First-principles data

| Compound | Case | Theory | Remark | Result |
|---|---|---|---|---|
| amorphous In-Zn oxide (In:Zn = 1:3) | O atom (neighbours Zn at 1.94 Å (which has 3 O), Zn at 1.95 Å (4 O), In at 2.10 Å (6 O), Zn at 2.16 Å (4 O); 2.48 Å from the defect) at interstitial H (charge -1; as H on metal; nearest metals Zn at 1.7 Å, Zn at 1.8 Å, Zn at 2.5 Å, Zn at 2.6 Å and Zn at 3.0 Å) | r2SCAN ΔSCF | not checked against measurements; a learned potential made the glass; usually not the lowest form at this charge; includes a lasting rearrangement of the glass; without the cell's charged background, about 0.2 eV higher per unit of positive charge | core-level O 1s binding-energy shift (relative to its element's mean in the defect-free film) -0.46 eV |
| pristine Co(0001) | ordered monolayer of the amine C18H39N (R-NH2 → RNH2*, R = octadecyl), coverage 4.76 molecules nm⁻², 1 per surface cell | rev-vdW-DF2 | not checked against measurements; uncertain by about 0.2 μB | change in the ferromagnetic slab's spin moment on coating -0.3 μB per molecule |
| bare W(110) surface | reaction HfI4 → HfI4* (between the inhibitors) at a full inhibitor layer of bis(dimethylamino)dimethylsilane (bound by SiMe2(NMe2)2 → SiC4H12N* + C2H6N*; 1.3 per nm²), slab cell with a surface area of 1.48 nm² | r2SCAN+rVV10 | not checked against measurements; the inhibitors move aside, over an unknown barrier; the top may be a constrained point on the way into the layer | transition-state energy (relative to the separated reactants) 0.39 eV; activation barrier (from the adsorbed state) 0.97 eV |
| vdW stack of 4 MoS2 monolayers in AbA/CaC/AbA/BcB registry | atomic planes listed from the bottom, A/B/C for anions and a/b/c for cations | HSE06 on r2SCAN+rVV10 geometries | not checked against measurements | share of the conduction band minimum on layer 1 from the bottom 0.00 %; share of the conduction band minimum on layer 2 from the bottom 100 %; share of the conduction band minimum on layer 3 from the bottom 0.00 %; share of the conduction band minimum on layer 4 from the bottom 0.00 % |
| the gas-phase dissociative ionization e⁻ + MoMe(CO)3 → MoMe(CO)2⁺ + CO + 2 e⁻ | - | r2SCAN-D4//ωB97X-D3(BJ) | not checked against measurements | thermochemical threshold energy at 0 K 9.25 eV |
| reaction NH2* → NH* + H* on Ir(111) precovered with 5.8 NH per nm² | lateral cell area: 1.03 nm² | RPBE//rev-vdW-DF2 | - | activation barrier from the adsorbed reactant 1.35 eV; reverse activation barrier from the separately adsorbed products 1.22 eV; energy of the transition state less that on the clean surface, both relative to the gas 0.90 eV |
| Ta(CH3)3Cl2* + AlH2* → Ta(CH3)3Cl* + AlH2Cl* step on the (110) surface of Al3Ta with Al termination | - | rev-vdW-DF2 | this method puts whole depositions too far uphill; an adsorbed state has a lower form, perhaps behind a barrier | reaction energy (each species adsorbed separately) -2.35 eV |
| CH3C(CH2)NCCHN adsorbed on Ni-terminated δ-Ni2Si(100) (axes b < a < c) | - | RPBE//rev-vdW-DF2 | the same calculation in rev-vdW-DF2 missed its lab check | formation energy (against CH4(g), NH3(g) and H2(g)) 8.14 eV |
| B segregant at the Ta-terminated Ir(111)/WC-type TaN(0001) coincidence interface | one solute per 1.02 nm² of interface, lattice-matched at 16:13 surface cells with a 13.9° twist, mismatch strain of 2.7% and 2.7% taken up by TaN | DFT-PBEsol | the same calculation in r2SCAN missed its lab check; an idealized interface, with no sites tried inside the TaN; the conductor would break within itself first | Rice-Wang change in the work of separation per solute atom (negative if embrittling) (solute on the TaN fracture surface) 0.04 eV |
| electron-attachment-induced cleavage of vapor-phase BHCl2 into neutral BCl2 and the atomic hydrogen anion | - | r2SCAN-D4//ωB97X-D3(BJ) | not checked against measurements | thermochemical threshold energy at 0 K 3.53 eV |
| amorphous SiO2 slab bearing 4.1 OH per square nanometer of surface | band of the Si-O stretch of OH bonded to Si (mixed with the bend of OH bonded to Si; motion of the slab's own bonds; the higher in wavenumber of 2 such; one mode per cell) at the reacting site after the step O-H* + O-HfCl3* → (O)2HfCl2* + HCl (earlier: HfCl4 binds at O-H and loses Cl as HCl), A_cell = 1.5 nm² | DFT-PBEsol | not checked against measurements; one small patch, and a learned potential made the glass; the product may have lower forms; rough, from few k-points | infrared intensity (per cell, summed over both in-plane directions) 420 km/mol |
| freestanding (110)-oriented tetragonal ZrO2 (P42/nmc) thin film with a thickness of 5 cation layers | indices based on a 3.6 × 3.6 × 5.2 Å unit cell, bare surfaces, symmetry preserved | LDA on r2SCAN+rVV10 geometries | not checked against measurements | energy of the crystal that it was cut from relative to the bulk monoclinic (P21/c) phase 54.7 meV per cation |